{"formula": "W5Co3Pt2", "sg": "P4/mmm, tetragonal", "xc": "rSCAN", "DOS within ~0.2 eV of EF [states/eV per atom]": 0.599}
{"formula": "NaSb", "sg": "P4/mmm, tetragonal", "case": "at the lattice parameters of NaBi", "xc": "PBEsol", "DOS within ~0.2 eV of EF [states/eV per atom]": 0.388, "average Fermi velocity [10⁵ m/s]": 10.11}
{"formula": "Dy2IrNi", "sg": "Fm-3m, cubic", "xc": "r2SCAN", "DOS within ~0.2 eV of EF [states/eV per atom]": 3.448, "average Fermi velocity [10⁵ m/s]": 1.014, "spin polarization around the Fermi energy [%]": -86.61, "maximum site-projected spin moment [μB]": 4.771}
{"formula": "AgInOS", "sg": "P3m1, trigonal", "case": "external pressure of 1 GPa", "xc": "r2SCAN", "DOS within ~0.2 eV of EF [states/eV per atom]": 0.390, "average Fermi velocity [10⁵ m/s]": 2.783}
{"formula": "Ge2Ga2Te5", "sg": "P-3m1, trigonal", "xc": "rVV10", "remark": "doubtful", "DOS within ~0.2 eV of EF [states/eV per atom]": 0.439}
{"formula": "PtTi2", "sg": "Fm-3m", "xc": "SCAN", "DOS within ~0.2 eV of EF [states/eV per atom]": 0.864}
{"formula": "TaZr2N3", "sg": "I4/mmm, tetragonal", "xc": "PBE", "DOS within ~0.2 eV of EF [states/eV per atom]": 0.355}
{"formula": "CuBiOTe", "sg": "P4/nmm, tetragonal", "case": "+1% biaxial strain parallel to (001)", "xc": "MS2", "remark": "doubtful", "DOS within ~0.2 eV of EF [states/eV per atom]": 0.071}
{"formula": "zinc-blende GaBi", "xc": "revPBE", "DOS within ~0.2 eV of EF [states/eV per atom]": 0.119}
{"formula": "LaB6", "sg": "Pm-3m, cubic", "case": "+0.75% uniaxial strain parallel to [001]", "xc": "SCAN", "DOS within ~0.2 eV of EF [states/eV per atom]": 0.125, "energy difference ΔE with respect to the unstrained lattice [meV atom⁻¹]": 0.816, "applied uniaxial stress (σ > 0 for tension) [GPa]": 3.641}
{"formula": "AlBP2", "sg": "Pmma, orthorhombic", "xc": "SCAN", "DOS within ~0.2 eV of EF [states/eV per atom]": 0.024}
{"formula": "Ni3Ag3Sn2", "sg": "Pm", "case": "+1% biaxial strain in the (001) plane", "xc": "LDA", "DOS within ~0.2 eV of EF [states/eV per atom]": 0.522, "energy difference ΔE with respect to the unstrained lattice [meV atom⁻¹]": 2.288, "average of the two in-plane principal stresses (tension taken as positive) [GPa]": 2.348}
{"formula": "ScTaO2", "sg": "Pnnm, orthorhombic", "case": "-0.5% biaxial strain parallel to (100)", "xc": "PBE", "DOS within ~0.2 eV of EF [states/eV per atom]": 0.305}
{"formula": "Ti2NiZn", "sg": "P4/mmm, tetragonal", "case": "at the lattice parameters of Ti2PtZn", "xc": "PBE", "DOS within ~0.2 eV of EF [states/eV per atom]": 1.331, "average Fermi velocity [10⁵ m/s]": 2.059}
{"formula": "Th2AlAu3", "sg": "P-6m2, hexagonal", "xc": "r2SCAN", "DOS within ~0.2 eV of EF [states/eV per atom]": 0.814}
{"formula": "Ag3Sb", "sg": "P-6m2, hexagonal", "case": "-2% biaxial strain parallel to (0001)", "xc": "AM05", "remark": "doubtful", "DOS within ~0.2 eV of EF [states/eV per atom]": 0.317, "average Fermi velocity [10⁵ m/s]": 10.32}
{"formula": "ordered TiGa0.5Al0.5", "sg": "Cmmm, orthorhombic", "case": "+1.5% strain along [010], no Poisson relaxation", "xc": "PBEsol", "DOS within ~0.2 eV of EF [states/eV per atom]": 0.855, "average Fermi velocity [10⁵ m/s]": 3.197, "energy difference ΔE with respect to the unstrained lattice [meV atom⁻¹]": 1.895, "applied uniaxial stress (σ > 0 for tension) [GPa]": 2.731}
{"formula": "Hf2VTiN4", "sg": "Cmmm, orthorhombic", "case": "at the lattice parameters of Hf2ZrTiN4", "xc": "PBEsol", "DOS within ~0.2 eV of EF [states/eV per atom]": 0.425, "spin polarization around the Fermi energy [%]": -4.43, "maximum site-projected spin moment [μB]": 1.384}
{"formula": "Sr2TiTaO6", "sg": "P4/mmm", "xc": "r2SCAN", "DOS within ~0.2 eV of EF [states/eV per atom]": 0.206}
{"formula": "Ti3VSi4", "sg": "Pmmm, orthorhombic", "xc": "PBE", "DOS within ~0.2 eV of EF [states/eV per atom]": 0.649}
{"formula": "FeCoNi2", "sg": "I-4m2", "xc": "AM05", "DOS within ~0.2 eV of EF [states/eV per atom]": 1.097, "average Fermi velocity [10⁵ m/s]": 2.465, "spin polarization around the Fermi energy [%]": -68.18, "maximum site-projected spin moment [μB]": 2.617}
{"formula": "Au2InSn", "sg": "P4/mmm, tetragonal", "xc": "r2SCAN+rVV10", "remark": "doubtful", "DOS within ~0.2 eV of EF [states/eV per atom]": 0.317}
{"formula": "HfTiGeSi3", "sg": "C2, monoclinic", "case": "-1.2% biaxial strain parallel to (001)", "xc": "PBEsol", "DOS within ~0.2 eV of EF [states/eV per atom]": 0.346}
{"formula": "ThCr2Si2-type LaPd2As2", "case": "+2% biaxial strain parallel to (001)", "xc": "PBE", "DOS within ~0.2 eV of EF [states/eV per atom]": 0.338, "energy difference ΔE with respect to the unstrained lattice [meV atom⁻¹]": 4.952, "average of the two in-plane principal stresses (tension taken as positive) [GPa]": 1.968}
{"formula": "Zr2CSi", "sg": "Pmmn, orthorhombic", "case": "external pressure of 12 GPa", "xc": "SCAN", "DOS within ~0.2 eV of EF [states/eV per atom]": 0.239}
{"formula": "ReWS2Se2", "sg": "P3m1, trigonal", "case": "external pressure of 1.5 GPa", "xc": "WC", "DOS within ~0.2 eV of EF [states/eV per atom]": 0.451}
{"formula": "α-Ta2C", "sg": "P-3m1, trigonal", "case": "-1% biaxial strain parallel to (0001)", "xc": "PBE", "DOS within ~0.2 eV of EF [states/eV per atom]": 0.232, "energy difference ΔE with respect to the unstrained lattice [meV atom⁻¹]": 4.950, "average of the two in-plane principal stresses (tension taken as positive) [GPa]": -5.701}
{"formula": "ordered Sn0.25Si0.75", "sg": "Pmma, orthorhombic", "case": "at the lattice parameters of GeSi3", "xc": "PBEsol", "DOS within ~0.2 eV of EF [states/eV per atom]": 0.125}
{"formula": "tetragonal WSi2", "sg": "I4/mmm", "case": "-2.25% biaxial strain in the (100) plane", "xc": "LDA+SOC", "DOS within ~0.2 eV of EF [states/eV per atom]": 0.097}
{"formula": "AgInSi", "sg": "I4mm", "xc": "PBEsol", "DOS within ~0.2 eV of EF [states/eV per atom]": 0.429, "average Fermi velocity [10⁵ m/s]": 10.02}
{"formula": "Li2Cu2WS4", "sg": "I-42m", "xc": "PBEsol", "DOS within ~0.2 eV of EF [states/eV per atom]": 0.801}
{"formula": "WC", "sg": "Cmcm, orthorhombic", "xc": "RPBE", "DOS within ~0.2 eV of EF [states/eV per atom]": 0.421, "average Fermi velocity [10⁵ m/s]": 7.184}